tetragonal (P42/nmc) Hf0.5Zr0.5O2 with Ti on 12.5% of the cation sites, clamped to the polar phase's (111) plane at 0% biaxial strain, in its own lowest orientation, one quasi-random Hf14Zr14Ti4O64 cell by DFT-LDA (remark: the same calculation in r2SCAN+rVV10 missed its lab check; the tetragonal cell is distorted, and is tetragonal only on average) => mean static permittivity (at fixed strain) 62.9, static permittivity normal to the film (at fixed strain, with its fourfold axis at about 55° to the film's normal) 83.9, lowest principal static permittivity (at fixed strain) 20.4, middle principal static permittivity (at fixed strain) 50.7, highest principal static permittivity (at fixed strain) 117.6
t-Hf0.5Zr0.5O2 (space group P42/nmc) co-doped with 6.25% La and 3.12% Ti on cation sites plus 1.56% compensating V_O per O site, fully relaxed Zr15Hf14La2TiO63 supercell, one special quasi-random structure by r2SCAN meta-GGA (remark: the same calculation in r2SCAN+rVV10 missed its lab check; the tetragonal cell is distorted, and is tetragonal only on average) => mean static permittivity (at fixed strain) 55.5, lowest principal static permittivity (at fixed strain) 21.4, middle principal static permittivity (at fixed strain) 55.6, highest principal static permittivity (at fixed strain) 89.4
Si-substituted HfO2 with the tetragonal P42/nmc structure and an Si cation fraction of 6.25%, in-plane cell vectors of the polar phase's (111) plane scaled by -3% biaxial strain, own orientation of lowest energy, one special quasi-random Hf30Si2O64 cell by r2SCAN meta-GGA (remark: the same calculation in r2SCAN+rVV10 missed its lab check; the tetragonal cell is distorted, and is tetragonal only on average) => mean static permittivity (at fixed strain) 21.8, static permittivity normal to the film (at fixed strain, with its fourfold axis at about 55° to the film's normal) 18.8, lowest principal static permittivity (at fixed strain) 17.6, middle principal static permittivity (at fixed strain) 19.2, highest principal static permittivity (at fixed strain) 28.6
rutile cell of 8 TiO2 formula units with 2 Ti replaced with Al and 1 O atom removed, lowest-energy arrangement considered, +1% biaxial epitaxial strain, (110) film, space group Cm, ideal rutile axes ordered a ≤ b, single-domain state at 0 K with strain held fixed by r2SCAN+rVV10 with PBEsol's Born charges and ε∞ (remark: this method missed its lab check; undoped rutile TiO2 comes out much too soft) => mean static permittivity 60.1, static permittivity normal to the film 34.8, static permittivity along a 35.3, static permittivity along b 35.3, static permittivity along c 110
rutile cell of 8 TiO2 formula units with substitution of 1 Al for Ti and 1 F for O, lowest-energy arrangement considered, 0% biaxial epitaxial strain, (001) film, space group Cm, ideal rutile axes ordered a ≤ b, single-domain state at 0 K with strain held fixed by DFT (PBEsol) (remark: the same calculation in r2SCAN+rVV10 missed its lab check; the cell is polar, so this may be a frozen ferroelectric's response; undoped rutile TiO2 comes out much too soft) => mean static permittivity 112, static permittivity normal to the film 169, static permittivity along a 83.8, static permittivity along b 83.8, static permittivity along c 168
barium-doped HfO2 in the polar Pca2_1 phase, Ba on 3.12% of cation sites with compensating V_O on 1.56% of O sites, (001) film, +1% epitaxial strain, one Hf31BaO63 SQS supercell by r2SCAN+rVV10 (remark: not checked against measurements) => mean static permittivity (at fixed strain) 22.4, static permittivity normal to the film (at fixed strain) 23.1, mean optical permittivity 4.70, static permittivity along the long axis a (at fixed strain) 20.0, static permittivity along b (at fixed strain) 23.9, static permittivity along the polar axis c (at fixed strain) 23.1
perovskite-type SrHfO3 in which barium replaces 2 of the strontium atoms in 8 formula units, single quasirandom supercell, lattice fixed at its zero-stress parameters, P21/m phase, a ≤ b ≤ c in pseudocubic notation, single-domain state at 0 K by r2SCAN+rVV10 with PBEsol's Born charges and ε∞ (remark: this method missed its lab check) => mean static permittivity 30.5, static permittivity along a 30.9, static permittivity along b 32.5, static permittivity along c 28.0
Al/Ta co-doped tetragonal Hf0.5Zr0.5O2 (P42/nmc) with 3.12% Al and 3.12% Ta on the cation sites, fully relaxed Hf15Zr15AlTaO64 supercell, one special quasi-random structure by DFT-LDA (remark: the same calculation in r2SCAN+rVV10 missed its lab check; the cell is held, and may deform if free; functionals disagree widely) => mean static permittivity (at fixed strain) 55.2, lowest principal static permittivity (at fixed strain) 19.6, middle principal static permittivity (at fixed strain) 65.9, highest principal static permittivity (at fixed strain) 80.2
monoclinic (P21/c) Hf0.5Zr0.5O2 with Si on 6.25% of the cation sites, clamped to the polar phase's (001) plane at -1% biaxial strain, in its own lowest orientation, one quasi-random Hf15Zr15Si2O64 cell by DFT (PBEsol) (remark: not checked against measurements; the monoclinic phase is strongly distorted) => mean static permittivity (at fixed strain) 19.6, static permittivity normal to the film (at fixed strain, with its long axis along the film's normal and its twofold axis in the film's plane) 17.7, mean optical permittivity 5.03, lowest principal static permittivity (at fixed strain) 17.2, middle principal static permittivity (at fixed strain) 18.5, highest principal static permittivity (at fixed strain) 23.1
polar orthorhombic (Pca21) HfO2 with Al on 12.5% of the cation sites and compensating vacancies on 3.12% of the O sites, (001) film at -2% biaxial strain, one quasi-random Hf28Al4O62 cell by r2SCAN+rVV10 (remark: not checked against measurements; a more distorted form of the stress-free polar phase is lower) => mean static permittivity (at fixed strain) 21.3, static permittivity normal to the film (at fixed strain) 24.7, mean optical permittivity 4.54, static permittivity along the long axis a (at fixed strain) 17.5, static permittivity along b (at fixed strain) 21.9, static permittivity along the polar axis c (at fixed strain) 24.7
monoclinic ZrO2, space group P21/c, doped with indium (6.25% of cation sites) and containing 1.56% compensating oxygen vacancies, fully relaxed Zr30In2O63 supercell, one special quasi-random structure by r2SCAN meta-GGA => mean static permittivity (at fixed strain) 19.7, lowest principal static permittivity (at fixed strain) 16.3, middle principal static permittivity (at fixed strain) 20.7, highest principal static permittivity (at fixed strain) 22.2
monoclinic (P21/c) HfO2 where La and Al occupy 6.25% and 6.25% of the cation sites and compensating vacancies occupy 3.12% of the O sites, fully relaxed Hf28La2Al2O62 supercell, one special quasi-random structure by DFT (PBEsol) (remark: linear only in small fields) => mean static permittivity (at fixed strain) 20.3, lowest principal static permittivity (at fixed strain) 17.6, middle principal static permittivity (at fixed strain) 19.9, highest principal static permittivity (at fixed strain) 23.4
Mo:Hf0.5Zr0.5O2, tetragonal P42/nmc, 12.5% cation-site substitution with 6.25% cation-site vacancies as charge compensation, fully relaxed Zr14Hf12Mo4O64 supercell, one special quasi-random structure by HSE06 hybrid DFT (remark: the same calculation in r2SCAN+rVV10 missed its lab check; the tetragonal cell is distorted, and is tetragonal only on average) => mean static permittivity (at fixed strain) 30.8, lowest principal static permittivity (at fixed strain) 23.1, middle principal static permittivity (at fixed strain) 33.9, highest principal static permittivity (at fixed strain) 35.5
t-ZrO2 (space group P42/nmc) co-doped with 6.25% La and 3.12% Ti on cation sites plus 1.56% compensating V_O per O site, fully relaxed Zr29La2TiO63 supercell, one special quasi-random structure by r2SCAN+rVV10 (remark: this method missed its lab check) => mean static permittivity (at fixed strain) 40.7, lowest principal static permittivity (at fixed strain) 23.1, middle principal static permittivity (at fixed strain) 46.1, highest principal static permittivity (at fixed strain) 53.1
r-TiO2 (rutile phase), (001) film clamped to the lattice of RuO2, space group P42/mnm, the ideal rutile cell's axes a ≤ b, single domain at 0 K and fixed strain by r2SCAN+rVV10 with PBEsol's Born charges and ε∞ (remark: this method missed its lab check; undoped rutile TiO2 comes out much too soft) => mean static permittivity 188, static permittivity normal to the film 247, static permittivity along a 159, static permittivity along b 159, static permittivity along c 247
monoclinic (P21/c) HfO2 with Al on 6.25% of the cation sites and compensating vacancies on 1.56% of the O sites, clamped to the polar phase's (001) plane at +2% biaxial strain, in its own lowest orientation, one quasi-random Hf30Al2O63 cell by r2SCAN+rVV10 (remark: not checked against measurements) => mean static permittivity (at fixed strain) 17.1, static permittivity normal to the film (at fixed strain, with its long axis in the film's plane and its twofold axis in the film's plane) 19.2, mean optical permittivity 4.46, lowest principal static permittivity (at fixed strain) 14.5, middle principal static permittivity (at fixed strain) 17.3, highest principal static permittivity (at fixed strain) 19.5
polar orthorhombic (Pca21) ZrO2 with Ba on 3.12% of the cation sites and compensating vacancies on 1.56% of the O sites, (111) film at -1% biaxial strain, one quasi-random Zr31BaO63 cell by r2SCAN meta-GGA (remark: not checked against measurements) => mean static permittivity (at fixed strain) 25.4, static permittivity normal to the film (at fixed strain) 26.4, mean optical permittivity 5.01, static permittivity along the long axis a (at fixed strain) 21.9, static permittivity along b (at fixed strain) 26.3, static permittivity along the polar axis c (at fixed strain) 27.9
calcium-doped HfO2 in the polar Pca2_1 phase, Ca on 3.12% of cation sites with compensating V_O on 1.56% of O sites, (111) film, 0% epitaxial strain, one Hf31CaO63 SQS supercell by r2SCAN+rVV10 (remark: not checked against measurements) => mean static permittivity (at fixed strain) 20.9, static permittivity normal to the film (at fixed strain) 21.2, mean optical permittivity 4.67, static permittivity along the long axis a (at fixed strain) 18.7, static permittivity along b (at fixed strain) 22.2, static permittivity along the polar axis c (at fixed strain) 21.8
Ti-substituted ZrO2 with the tetragonal P42/nmc structure and an Ti cation fraction of 6.25%, fully relaxed Zr30Ti2O64 supercell, one special quasi-random structure by HSE06 hybrid DFT (remark: the same calculation in r2SCAN+rVV10 missed its lab check; the cell is held, and may deform if free) => mean static permittivity (at fixed strain) 52.4, lowest principal static permittivity (at fixed strain) 19.0, middle principal static permittivity (at fixed strain) 65.4, highest principal static permittivity (at fixed strain) 72.9
gadolinium-doped Hf0.5Zr0.5O2 in the polar Pca2_1 phase, Gd on 6.25% of cation sites with compensating V_O on 1.56% of O sites, (001) film, -1% epitaxial strain, one Hf15Zr15Gd2O63 SQS supercell by r2SCAN+rVV10 (remark: not checked against measurements) => mean static permittivity (at fixed strain) 22.3, static permittivity normal to the film (at fixed strain) 24.6, mean optical permittivity 4.84, static permittivity along the long axis a (at fixed strain) 19.4, static permittivity along b (at fixed strain) 23.1, static permittivity along the polar axis c (at fixed strain) 24.6
polar orthorhombic (Pca21) HfO2 with Y on 6.25% of the cation sites and compensating vacancies on 1.56% of the O sites, (001) film at 0% biaxial strain, one quasi-random Hf30Y2O63 cell by DFT (PBEsol) (remark: not checked against measurements) => mean static permittivity (at fixed strain) 22.3, static permittivity normal to the film (at fixed strain) 23.0, mean optical permittivity 5.06, static permittivity along the long axis a (at fixed strain) 19.8, static permittivity along b (at fixed strain) 24.1, static permittivity along the polar axis c (at fixed strain) 23.0
P42/nmc tetragonal Hf0.5Zr0.5O2, Al on 6.25% of cation sites, compensating O vacancies on 1.56% of O sites, in-plane cell vectors of the polar phase's (111) plane scaled by +3% biaxial strain, own orientation of lowest energy, one special quasi-random Hf15Zr15Al2O63 cell by r2SCAN+rVV10 (remark: this method missed its lab check; the tetragonal cell is distorted, and is tetragonal only on average) => mean static permittivity (at fixed strain) 35.9, static permittivity normal to the film (at fixed strain, with its fourfold axis at about 55° to the film's normal) 28.4, lowest principal static permittivity (at fixed strain) 18.5, middle principal static permittivity (at fixed strain) 33.4, highest principal static permittivity (at fixed strain) 55.8
t-HfO2 (space group P42/nmc) co-doped with 12.5% Y and 6.25% Si on cation sites plus 3.12% compensating V_O per O site, fully relaxed Hf26Y4Si2O62 supercell, one special quasi-random structure by DFT (PBEsol) (remark: the same calculation in r2SCAN+rVV10 missed its lab check; the tetragonal cell is distorted, and is tetragonal only on average; the cell is held, and may deform if free) => mean static permittivity (at fixed strain) 29.8, lowest principal static permittivity (at fixed strain) 23.5, middle principal static permittivity (at fixed strain) 28.6, highest principal static permittivity (at fixed strain) 37.2
polar orthorhombic (Pca21) HfO2, (001) film at +1% biaxial strain by r2SCAN+rVV10 (remark: not checked against measurements) => mean static permittivity (at fixed strain) 21.9, static permittivity normal to the film (at fixed strain) 22.0, mean optical permittivity 4.73, static permittivity along the long axis a (at fixed strain) 19.4, static permittivity along b (at fixed strain) 24.4, static permittivity along the polar axis c (at fixed strain) 22.0